Relaxed structures from a DFT study of these cases:
- a Ge dangling bond (backed by three O) with added F near the interface of GeO2 on Ge(001)
- a Ge dangling bond (backed by three O) near the interface of GeO2 on Ge(001)

They can include metastable forms and reference structures, such as a clean host or a free molecule. Learned potentials proposed many of the starting structures, and made any amorphous part.

A periodic cell (FGe124H6O63, net moment 1 μB), relaxed in r2SCAN:
194
Lattice="11.3532 0 0 0 11.3532 0 0.4811 -0.3806 28.5721" pbc="T T T"
H 4.4 9.306 0.045
O 5.015 4.82 0.105
O 5.785 0.614 0.547
O 3.163 2.838 0.845
O 8.593 8.22 0.833
H 11.174 5.441 1.037
Ge 2.039 7.432 1.24
Ge 7.208 1.39 1.268
Ge 9.766 9.478 1.319
Ge 1.967 1.649 1.422
Ge 4.29 4.039 1.51
Ge 10.187 4.368 1.493
Ge 3.889 9.157 1.455
Ge 7.473 7.077 1.674
Ge 0.222 8.397 2.649
Ge 8.598 11.206 2.638
Ge 0.177 2.756 2.738
Ge 2.946 5.655 2.742
Ge 3.072 11.17 2.679
Ge 5.93 2.792 2.829
Ge 5.752 8.347 2.848
Ge 8.781 5.587 3.041
Ge 4.497 1.255 4.137
Ge 10.074 1.268 4.075
Ge 1.541 9.884 4.135
Ge 1.558 4.2 4.172
Ge 7.19 9.865 4.154
Ge 7.278 4.169 4.312
Ge 4.408 6.913 4.27
Ge 10.246 7.05 4.262
Ge 3.029 2.727 5.526
Ge 8.72 2.686 5.608
Ge 2.971 8.426 5.582
Ge 8.69 8.461 5.562
Ge 0.123 11.257 5.58
Ge 5.824 5.547 5.709
Ge 0.224 5.586 5.692
Ge 5.859 11.256 5.657
Ge 1.578 1.332 6.958
Ge 10.118 4.139 7.025
Ge 7.284 7.028 7.002
Ge 4.412 9.821 7.013
Ge 10.079 9.848 7.035
Ge 7.294 1.305 7.055
Ge 4.407 4.101 7.059
Ge 1.625 7.006 7.077
Ge 2.985 -0.092 8.4
Ge 0.193 2.73 8.445
Ge 8.682 5.582 8.413
Ge 5.853 8.416 8.446
Ge 8.689 -0.105 8.501
Ge 5.855 2.711 8.469
Ge 3.026 5.561 8.493
Ge 0.154 8.413 8.454
Ge 4.401 1.295 9.848
Ge 7.273 4.177 9.838
Ge 1.598 9.835 9.834
Ge 10.136 1.319 9.884
Ge 1.587 4.138 9.895
Ge 4.463 6.988 9.886
Ge 10.083 6.979 9.86
Ge 7.25 9.826 9.897
Ge 0.207 -0.127 11.289
Ge 5.783 -0.119 11.293
Ge 3.024 2.713 11.314
Ge 8.709 2.788 11.258
Ge 5.863 5.55 11.309
Ge 11.501 5.566 11.291
Ge 3.026 8.435 11.274
Ge 8.673 8.389 11.31
Ge 7.21 1.388 12.58
Ge 1.594 7.004 12.646
Ge 1.637 1.251 12.729
Ge 4.432 4.147 12.738
Ge 10.11 4.159 12.75
Ge 7.247 6.97 12.737
Ge 10.145 9.8 12.687
Ge 4.391 9.833 12.779
Ge 8.636 -0.045 13.895
Ge 11.578 2.684 14.101
Ge 2.971 5.592 14.097
Ge 0.244 8.382 14.148
Ge 5.854 2.713 14.159
Ge 8.69 5.599 14.183
Ge 5.788 8.36 14.165
Ge 3 -0.119 14.298
Ge 7.322 9.857 15.32
Ge 10.077 1.234 15.373
Ge 1.637 4.112 15.509
Ge 7.259 4.159 15.569
Ge 4.27 7.011 15.622
Ge 10.191 6.964 15.584
Ge 4.53 1.26 15.676
Ge 1.571 9.771 15.749
Ge 9.172 8.946 16.592
Ge 8.947 2.864 16.783
Ge 10.896 10.762 16.752
Ge 11.365 5.26 16.919
Ge 5.64 5.451 16.895
Ge 6.039 11.117 16.916
Ge 3.328 3.021 16.964
O 10.102 4.085 17.283
Ge 2.971 8.394 17.311
O 4.484 4.254 17.537
H 6.935 0.62 17.808
O 6.381 6.483 18.13
O 8.416 8.852 18.196
O 8.473 2.13 18.319
H 0.585 5.601 18.273
O 10.785 0.142 18.369
O 2.482 2.442 18.401
Ge 4.736 9.707 18.415
O 2.095 7.439 18.585
O 3.975 11.067 19.24
O 10.702 7.515 19.303
O 6.779 3.903 19.525
Ge 9.205 8.373 19.687
O 5.57 8.747 19.651
O 1.107 9.757 19.699
Ge 8.271 3.002 19.821
Ge 6.366 7.191 19.751
Ge 0.971 8.015 19.826
Ge 11.058 10.786 19.943
Ge 2.597 2.866 20.106
O 9.684 3.963 20.13
O 3.885 4.017 20.275
O 7.989 7.373 20.404
O 1.151 3.728 20.529
O 9.711 9.819 20.545
Ge 5.525 4.361 20.692
O 5.558 6.093 20.837
Ge 3.99 0.152 20.933
O 11.425 0.756 20.975
O 2.808 1.432 21.071
O 8.065 1.886 21.141
O 5.596 0.757 21.253
Ge 10.961 3.908 21.325
O 1.261 7.584 21.483
O 3.608 10.088 21.84
O 10.861 5.481 22.018
Ge 6.593 1.903 22.1
O 5.956 3.538 22.171
O 10.659 2.777 22.615
Ge 11.197 1.118 22.675
O 5.675 8.18 22.667
Ge 0.388 6.76 22.789
Ge 4.481 9.331 23.178
O 10.03 0.002 23.273
O 7.849 6.773 23.393
O 3.394 2.873 23.571
O 10.48 7.646 23.626
O 1.268 1 23.683
O 7.003 1.476 23.715
O 4.479 6.07 23.834
H 3.81 3.689 23.888
O 1.607 6.24 23.922
Ge 6.122 6.894 23.955
O 3.162 8.626 24.101
O 5.03 10.765 24.057
Ge 9.189 6.795 24.526
Ge 3.121 6.927 24.51
Ge 6.529 0.058 24.614
Ge 2.099 2.266 24.564
O 7.903 10.33 24.649
Ge 9.483 -0.278 24.919
O 0.992 3.573 24.874
O 10.048 5.311 25.011
F 6.574 5.619 25.169
O 5.916 8.166 25.221
O 10.438 9.79 25.6
H 9.457 0.977 25.765
Ge 11.204 4.371 25.909
O 2.806 1.527 25.987
O 8.669 7.583 26.036
O 6.33 0.708 26.234
O 3.039 6.733 26.268
Ge 7.035 8.02 26.527
O 1.682 10.199 26.491
O 10.351 3.056 26.732
Ge 11.503 9.475 26.91
O 11.756 7.759 27.014
Ge 2.641 0.176 27.056
O 0.797 5.127 27.197
Ge 1.701 6.632 27.391
O 6.923 9.534 27.44
O 4.166 10.809 27.525
Ge 5.915 10.968 27.517
O 8.115 4.421 27.61
O 6.349 6.863 27.648
Ge 9.346 3.281 28.151
Ge 6.943 5.432 28.445
O 1.76 0.705 28.483
O 8.6 1.708 28.494
O 10.802 9.965 28.452

A periodic cell (FGe124H6O63, charge -1), relaxed in r2SCAN:
194
Lattice="11.3532 0 0 0 11.3532 0 0.4811 -0.3806 28.5721" pbc="T T T"
O 4.952 4.888 0.029
H 4.357 9.329 0.034
O 5.903 0.572 0.518
O 8.594 8.257 0.743
O 3.16 2.823 0.81
H 11.174 5.428 1.033
Ge 7.301 1.354 1.303
Ge 2.056 7.476 1.314
Ge 9.76 9.481 1.321
Ge 4.294 4.049 1.444
Ge 7.386 7.103 1.414
Ge 1.96 1.669 1.461
Ge 3.876 9.204 1.466
Ge 10.199 4.375 1.558
Ge 2.954 5.628 2.728
Ge 0.195 8.404 2.659
Ge 3.048 11.188 2.704
Ge 8.607 11.164 2.689
Ge 0.178 2.757 2.784
Ge 5.937 2.796 2.765
Ge 5.744 8.321 2.784
Ge 8.657 5.631 2.919
Ge 4.503 1.264 4.123
Ge 10.071 1.254 4.106
Ge 1.56 4.201 4.197
Ge 4.407 6.901 4.249
Ge 10.162 7.034 4.213
Ge 7.17 9.812 4.159
Ge 1.52 9.881 4.152
Ge 7.255 4.173 4.278
Ge 3.024 2.711 5.525
Ge 8.687 2.685 5.589
Ge 2.956 8.403 5.566
Ge 8.662 8.433 5.571
Ge 0.108 11.242 5.605
Ge 5.834 11.23 5.634
Ge 5.805 5.526 5.698
Ge 0.157 5.575 5.652
Ge 1.566 1.318 6.974
Ge 7.265 1.285 7.043
Ge 10.084 4.121 7.027
Ge 7.259 6.998 7.017
Ge 4.384 9.803 7.014
Ge 10.052 9.822 7.046
Ge 4.387 4.079 7.062
Ge 1.578 6.984 7.051
Ge 0.157 2.708 8.441
Ge 8.647 5.547 8.426
Ge 5.818 8.388 8.444
Ge 2.959 11.232 8.407
Ge 5.824 2.676 8.467
Ge 2.976 5.529 8.466
Ge 11.477 8.379 8.451
Ge 8.649 11.224 8.49
Ge 1.565 9.799 9.841
Ge 4.374 1.259 9.867
Ge 10.088 1.294 9.882
Ge 1.552 4.108 9.9
Ge 7.231 4.138 9.856
Ge 4.42 6.941 9.871
Ge 10.053 6.945 9.874
Ge 7.215 9.797 9.905
Ge 2.988 2.684 11.316
Ge 8.652 2.739 11.27
Ge 5.81 5.511 11.315
Ge 11.465 5.524 11.3
Ge 8.627 8.348 11.314
Ge 2.989 8.372 11.258
Ge 5.748 11.188 11.312
Ge 11.505 11.191 11.269
Ge 7.146 1.355 12.629
Ge 1.584 1.207 12.71
Ge 1.566 6.955 12.665
Ge 10.094 9.772 12.687
Ge 4.387 4.11 12.771
Ge 10.052 4.12 12.754
Ge 7.205 6.92 12.76
Ge 4.365 9.734 12.776
Ge 8.583 -0.096 13.914
Ge 11.515 2.635 14.072
Ge 2.944 5.562 14.14
Ge 11.547 8.342 14.126
Ge 5.783 2.684 14.215
Ge 8.63 5.541 14.206
Ge 5.757 8.292 14.223
Ge 2.929 11.119 14.219
Ge 10.023 1.2 15.376
Ge 7.289 9.815 15.384
Ge 1.544 4.07 15.49
Ge 4.386 1.138 15.608
Ge 7.182 4.152 15.646
Ge 10.141 6.951 15.571
Ge 4.261 6.929 15.736
Ge 1.53 9.701 15.734
Ge 9.15 8.909 16.667
Ge 10.9 10.75 16.743
Ge 8.883 2.825 16.779
Ge 3.14 2.833 16.885
Ge 11.294 5.239 16.896
Ge 5.937 11.109 16.901
Ge 5.507 5.298 17.086
O 4.608 3.763 17.165
O 9.977 4.122 17.243
Ge 2.931 8.355 17.347
H 6.791 0.682 17.769
O 11.033 0.23 18.323
H 0.498 5.578 18.26
O 8.388 8.632 18.254
O 8.544 2.099 18.36
O 2.359 2.55 18.451
Ge 4.657 9.746 18.461
O 2.007 7.372 18.58
O 5.639 5.928 18.692
O 3.901 -0.239 19.306
O 7.301 4.286 19.53
O 10.631 7.483 19.552
O 5.645 8.808 19.563
O 1.151 9.684 19.719
Ge 8.524 3.094 19.811
Ge 9.18 8.468 19.797
O 4.077 4.27 19.906
Ge 0.951 7.954 19.867
Ge 11.194 10.834 19.882
O 10.1 3.81 20.049
Ge 2.806 3.133 20.055
Ge 5.736 4.826 20.252
O 9.734 10.021 20.409
O 1.47 4.01 20.763
Ge 4.047 0.349 20.938
O 8.018 7.789 20.873
Ge 6.256 7.879 20.908
O 11.669 0.698 21.01
O 3.031 1.744 21.09
O 8.179 2.017 21.144
O 5.716 0.726 21.299
O 5.682 6.29 21.274
Ge 11.203 3.918 21.38
O 1.36 7.523 21.511
O 5.887 3.661 21.734
Ge 6.604 2.114 21.916
O 3.515 10.461 22.037
O 10.944 5.4 22.24
O 5.918 8.902 22.294
O 10.842 2.75 22.626
Ge 11.327 1.09 22.668
Ge 0.552 6.709 22.849
Ge 4.543 9.546 23.122
O 10.048 0.059 23.265
O 7.012 1.622 23.582
O 3.584 2.754 23.716
O 10.595 7.567 23.676
O 1.332 0.961 23.764
O 3.375 8.545 23.91
H 3.987 3.587 24.01
O 1.806 6.271 23.99
O 7.923 6.142 24.058
O 4.661 5.913 24.32
O 5.119 10.705 24.336
Ge 6.506 0.34 24.587
Ge 2.185 2.243 24.609
Ge 3.309 6.957 24.626
Ge 9.422 6.734 24.712
O 7.896 10.424 24.758
Ge 9.595 -0.157 24.93
O 1.113 3.592 24.89
O 6.155 7.976 24.866
Ge 6.346 6.058 24.974
F 6.407 4.303 25.08
O 10.273 5.433 25.507
O 10.657 10.011 25.58
H 9.387 1.099 25.741
Ge 7.373 8.805 25.73
O 8.904 7.991 25.887
O 2.767 1.522 26.087
Ge 11.467 4.331 26.102
O 6.416 0.919 26.233
O 3.115 7.062 26.375
O 1.809 10.077 26.635
O 6.573 6.342 26.758
O 10.587 3.002 26.862
O 11.745 7.729 27.036
Ge 11.556 9.462 26.96
Ge 2.643 0.165 27.14
O 6.828 9.603 27.188
O 1.17 5.096 27.282
Ge 5.954 -0.239 27.467
Ge 1.8 6.736 27.489
O 4.231 10.927 27.548
O 8.102 4.098 27.68
Ge 6.939 5.338 28.13
Ge 9.474 3.161 28.23
O 10.766 9.978 28.434
O 1.731 0.661 28.547
O 8.824 1.538 28.549

A periodic cell (FGe124H6O63, charge -1), relaxed in r2SCAN:
194
Lattice="11.3532 0 0 0 11.3532 0 0.4811 -0.3806 28.5721" pbc="T T T"
O 5.016 4.875 0.118
H 4.392 9.27 0.074
O 5.864 0.536 0.531
O 3.174 2.854 0.829
O 8.598 8.252 0.824
H 11.155 5.457 1.044
Ge 7.24 1.361 1.294
Ge 2.056 7.459 1.311
Ge 9.779 9.495 1.333
Ge 1.98 1.675 1.44
Ge 4.301 4.055 1.512
Ge 3.885 9.187 1.494
Ge 10.194 4.386 1.555
Ge 7.453 7.127 1.642
Ge 0.217 8.418 2.669
Ge 3.069 11.201 2.701
Ge 8.623 11.208 2.667
Ge 0.2 2.775 2.768
Ge 5.938 2.794 2.807
Ge 2.967 5.654 2.761
Ge 5.752 8.37 2.866
Ge 8.742 5.622 3.03
Ge 10.09 1.285 4.098
Ge 4.508 1.277 4.152
Ge 1.574 4.22 4.205
Ge 1.542 9.903 4.154
Ge 7.205 9.875 4.18
Ge 7.271 4.177 4.31
Ge 4.417 6.925 4.288
Ge 10.226 7.069 4.269
Ge 3.045 2.745 5.538
Ge 8.723 2.711 5.605
Ge 2.979 8.443 5.585
Ge 8.696 8.48 5.58
Ge 0.133 11.277 5.597
Ge 5.869 -0.076 5.659
Ge 0.215 5.607 5.688
Ge 5.833 5.556 5.714
Ge 1.591 1.354 6.973
Ge 10.118 4.16 7.034
Ge 7.289 7.041 7.012
Ge 4.418 9.845 7.019
Ge 7.301 1.33 7.062
Ge 4.417 4.121 7.076
Ge 1.622 7.028 7.079
Ge 10.087 9.869 7.053
Ge 2.995 -0.072 8.402
Ge 0.199 2.755 8.439
Ge 8.687 5.602 8.416
Ge 5.859 8.439 8.438
Ge 8.696 -0.075 8.498
Ge 5.867 2.732 8.475
Ge 3.028 5.588 8.486
Ge 0.163 8.434 8.459
Ge 7.286 4.198 9.849
Ge 1.608 9.859 9.843
Ge 4.407 1.317 9.855
Ge 10.147 1.345 9.885
Ge 1.594 4.164 9.891
Ge 4.467 7.017 9.881
Ge 10.087 7.002 9.866
Ge 7.255 9.852 9.891
Ge 0.215 -0.097 11.283
Ge 5.792 -0.1 11.284
Ge 3.023 2.738 11.304
Ge 8.731 2.811 11.257
Ge 5.868 5.582 11.291
Ge 11.511 5.589 11.279
Ge 8.679 8.425 11.299
Ge 3.038 8.462 11.271
Ge 7.227 1.404 12.568
Ge 1.596 7.031 12.639
Ge 1.634 1.285 12.738
Ge 4.431 4.183 12.715
Ge 7.253 7.005 12.723
Ge 10.149 9.838 12.686
Ge 10.139 4.182 12.754
Ge 4.4 9.862 12.783
Ge 8.649 -0.015 13.9
Ge 11.589 2.707 14.13
Ge 5.865 2.752 14.099
Ge 2.965 5.612 14.075
Ge 8.714 5.639 14.139
Ge 0.251 8.42 14.132
Ge 5.793 8.386 14.158
Ge 3.006 -0.083 14.289
Ge 7.335 9.876 15.319
Ge 10.06 1.274 15.414
Ge 1.671 4.138 15.54
Ge 7.273 4.198 15.491
Ge 4.538 1.338 15.632
Ge 4.263 7.022 15.6
Ge 10.205 6.99 15.565
Ge 1.57 9.803 15.748
Ge 9.188 8.959 16.584
Ge 6.033 -0.16 16.844
Ge 8.914 2.939 16.78
Ge 5.699 5.498 16.816
Ge 10.891 10.783 16.755
Ge 11.372 5.291 16.903
Ge 3.413 3.091 16.989
O 10.099 4.13 17.285
Ge 2.961 8.395 17.283
O 4.619 4.279 17.562
H 6.918 0.654 17.786
O 6.638 6.606 17.85
O 8.499 8.876 18.214
O 8.342 2.316 18.329
H 0.578 5.638 18.26
Ge 4.722 9.774 18.296
O 10.744 0.12 18.399
O 2.652 2.471 18.451
O 2.096 7.431 18.566
O 3.916 11.061 19.197
O 10.708 7.433 19.4
O 5.733 8.885 19.432
Ge 6.385 7.255 19.485
O 6.875 4.234 19.729
Ge 9.217 8.332 19.711
O 1.095 9.709 19.684
Ge 0.991 7.97 19.836
Ge 8.253 3.167 19.86
Ge 11.054 10.74 19.952
Ge 2.705 2.921 20.157
O 9.739 4.012 20.175
O 5.173 6.251 20.18
O 3.819 4.204 20.408
O 7.928 7.365 20.365
O 1.146 3.617 20.494
O 9.731 9.764 20.597
Ge 5.498 4.605 20.817
Ge 4.035 0.118 20.884
O 11.509 0.676 20.997
O 2.949 1.464 21.096
O 8.052 1.943 21.087
O 5.707 0.474 21.258
Ge 11.016 3.868 21.35
O 1.322 7.551 21.5
O 3.586 10.08 21.826
Ge 6.56 1.812 21.997
O 5.652 3.27 22.009
O 10.99 5.393 22.158
F 6.348 5.608 22.238
O 5.695 8.196 22.48
O 10.688 2.722 22.623
Ge 11.222 1.067 22.672
Ge 0.522 6.71 22.835
Ge 4.522 9.343 23.113
O 10.025 -0.026 23.259
O 7.027 1.431 23.634
O 3.398 2.762 23.594
Ge 6.197 6.913 23.631
O 1.253 0.929 23.736
O 10.578 7.574 23.678
H 3.865 3.547 23.908
O 7.893 6.39 23.866
O 1.771 6.221 23.959
O 4.679 6.022 24.091
O 3.285 8.575 24.084
O 5.098 10.702 24.066
Ge 6.592 0.044 24.581
Ge 2.11 2.185 24.599
Ge 3.261 6.915 24.613
Ge 9.375 6.777 24.712
O 7.965 10.309 24.693
Ge 9.552 -0.295 24.925
O 1.043 3.522 24.924
O 6.107 8.11 25.008
O 10.178 5.311 25.248
O 10.59 9.808 25.547
H 9.534 0.955 25.78
O 2.815 1.445 26.017
Ge 11.346 4.311 26.05
O 8.826 7.706 26.118
O 6.381 0.664 26.217
O 3.12 6.811 26.363
Ge 7.108 7.996 26.405
O 1.772 10.07 26.608
O 10.461 3.014 26.85
Ge 11.538 9.414 26.928
O 11.769 7.687 27.018
Ge 2.663 0.117 27.113
O 6.43 6.592 27.213
O 1.004 5.068 27.277
O 6.839 9.41 27.417
Ge 1.774 6.648 27.478
Ge 5.954 10.929 27.502
O 4.211 10.805 27.56
O 8.133 4.331 27.67
Ge 9.394 3.237 28.231
Ge 6.97 5.438 28.401
O 10.786 9.942 28.426
O 1.77 0.681 28.515
O 8.667 1.65 28.525

A periodic cell (FGe124H6O63, charge +1), relaxed in r2SCAN:
194
Lattice="11.3532 0 0 0 11.3532 0 0.4811 -0.3806 28.5721" pbc="T T T"
O 5.053 4.767 0.09
H 4.347 9.277 0.072
O 5.785 0.531 0.576
O 3.159 2.819 0.806
O 8.585 8.219 0.766
H 11.133 5.413 1.011
Ge 7.196 1.347 1.319
Ge 2.048 7.458 1.328
Ge 9.76 9.464 1.315
Ge 1.976 1.643 1.448
Ge 4.291 4.007 1.504
Ge 3.88 9.184 1.507
Ge 10.191 4.352 1.576
Ge 7.454 7.115 1.651
Ge 2.96 5.619 2.744
Ge 0.185 8.397 2.672
Ge 3.053 11.18 2.724
Ge 8.605 11.181 2.651
Ge 0.193 2.733 2.777
Ge 5.909 2.771 2.84
Ge 5.744 8.352 2.868
Ge 8.73 5.598 3.037
Ge 10.069 1.252 4.097
Ge 4.489 1.249 4.178
Ge 1.563 4.194 4.201
Ge 1.523 9.875 4.161
Ge 7.195 9.855 4.182
Ge 7.255 4.157 4.321
Ge 4.401 6.901 4.281
Ge 10.215 7.039 4.279
Ge 3.024 2.721 5.548
Ge 8.709 2.683 5.607
Ge 2.964 8.415 5.586
Ge 8.68 8.454 5.582
Ge 0.112 11.249 5.601
Ge 5.814 5.537 5.719
Ge 0.205 5.576 5.692
Ge 5.857 11.247 5.67
Ge 1.568 1.329 6.977
Ge 10.104 4.131 7.036
Ge 7.271 7.021 7.018
Ge 4.402 9.814 7.025
Ge 7.287 1.305 7.067
Ge 4.397 4.098 7.079
Ge 1.608 7 7.081
Ge 10.069 9.841 7.057
Ge 2.978 -0.096 8.401
Ge 0.18 2.727 8.448
Ge 8.671 5.577 8.415
Ge 5.841 8.413 8.449
Ge 8.679 -0.103 8.503
Ge 5.849 2.708 8.472
Ge 3.009 5.561 8.491
Ge 0.147 8.406 8.456
Ge 7.264 4.176 9.845
Ge 1.588 9.834 9.837
Ge 4.392 1.295 9.853
Ge 10.125 1.318 9.891
Ge 1.576 4.137 9.899
Ge 4.449 6.985 9.889
Ge 10.073 6.976 9.865
Ge 7.238 9.828 9.901
Ge 0.196 -0.128 11.28
Ge 5.774 -0.116 11.288
Ge 3.017 2.717 11.307
Ge 8.7 2.789 11.252
Ge 5.85 5.548 11.301
Ge 11.491 5.564 11.285
Ge 3.018 8.438 11.262
Ge 8.662 8.391 11.3
Ge 7.194 1.4 12.58
Ge 1.586 7.009 12.636
Ge 1.624 1.256 12.72
Ge 4.421 4.154 12.741
Ge 10.099 4.161 12.747
Ge 7.237 6.97 12.728
Ge 10.125 9.81 12.683
Ge 4.381 9.835 12.772
Ge 8.622 -0.03 13.883
Ge 11.566 2.685 14.081
Ge 2.964 5.607 14.084
Ge 5.784 8.37 14.146
Ge 11.578 8.382 14.122
Ge 5.845 2.727 14.157
Ge 8.677 5.602 14.165
Ge 2.992 -0.113 14.275
Ge 7.311 9.867 15.31
Ge 10.06 1.248 15.368
Ge 1.621 4.123 15.485
Ge 7.258 4.172 15.577
Ge 4.279 7.02 15.615
Ge 10.179 6.962 15.568
Ge 4.513 1.268 15.666
Ge 1.554 9.773 15.713
Ge 9.164 8.947 16.563
Ge 10.891 10.764 16.711
Ge 8.946 2.88 16.785
Ge 6.028 -0.222 16.903
Ge 3.323 3.05 16.918
Ge 11.35 5.258 16.894
Ge 5.636 5.463 16.897
O 10.101 4.084 17.337
Ge 2.954 8.4 17.261
O 4.489 4.253 17.535
H 6.913 0.619 17.821
H 0.589 5.612 18.238
O 6.36 6.426 18.218
O 8.398 8.833 18.177
O 10.83 0.153 18.343
O 8.466 2.15 18.34
O 2.479 2.538 18.4
Ge 4.693 9.731 18.383
O 2.097 7.407 18.548
O 3.938 -0.254 19.24
O 10.665 7.474 19.348
O 6.753 3.917 19.578
Ge 9.196 8.409 19.664
O 5.483 8.754 19.655
O 1.125 9.705 19.692
Ge 8.252 3.015 19.828
Ge 6.352 7.242 19.764
Ge 0.96 7.969 19.76
Ge 11.101 10.773 19.891
Ge 2.618 3.028 20.064
O 9.646 3.993 20.205
O 3.863 4.226 20.306
O 1.156 3.849 20.549
O 7.955 7.5 20.471
O 9.738 9.845 20.517
Ge 5.527 4.433 20.737
Ge 3.951 0.264 20.89
O 11.548 0.706 20.952
O 5.688 6.157 20.999
O 2.877 1.621 21.063
O 8.04 1.908 21.166
Ge 10.96 3.869 21.337
O 5.585 0.686 21.357
O 1.266 7.497 21.43
O 3.428 10.298 21.904
Ge 6.566 1.913 22.108
O 5.887 3.53 22.197
O 10.829 5.364 22.224
O 5.626 8.484 22.536
Ge 11.276 1.043 22.637
O 10.729 2.696 22.606
Ge 0.449 6.686 22.741
O 10.106 -0.074 23.237
Ge 4.358 9.553 23.164
O 3.459 2.804 23.584
O 7.68 6.512 23.552
O 10.493 7.579 23.607
O 1.327 0.927 23.684
O 6.977 1.524 23.746
Ge 6.045 7.213 23.677
O 1.675 6.248 23.906
O 4.636 6.154 23.894
H 4.008 3.474 24.011
O 3.182 8.638 24.082
O 4.991 10.834 24.174
Ge 9.134 6.929 24.457
Ge 3.168 6.952 24.531
Ge 6.549 0.092 24.637
Ge 2.177 2.164 24.563
F 9.168 4.206 24.617
O 7.912 10.341 24.575
Ge 9.513 -0.298 24.873
O 1.06 3.505 24.877
O 10.028 5.239 25.119
O 6.008 8.211 25.131
O 10.414 9.744 25.58
H 9.486 0.966 25.705
O 2.83 1.524 26.042
O 8.693 7.613 25.983
Ge 11.429 4.155 26.111
O 6.434 0.652 26.292
O 3.113 6.701 26.261
O 1.661 10.235 26.42
Ge 7.028 7.984 26.513
O 10.417 2.964 26.837
O 0.493 7.73 26.846
Ge 11.521 9.447 26.875
Ge 2.657 0.139 27.086
O 0.895 5.146 27.242
O 6.387 6.547 27.239
Ge 1.796 6.697 27.447
O 4.19 10.727 27.435
O 6.888 9.423 27.478
O 8.183 4.375 27.635
Ge 5.928 10.918 27.55
Ge 9.355 3.218 28.269
Ge 6.968 5.39 28.436
O 10.838 9.898 28.419
O 1.782 0.639 28.51
O 8.57 1.657 28.509
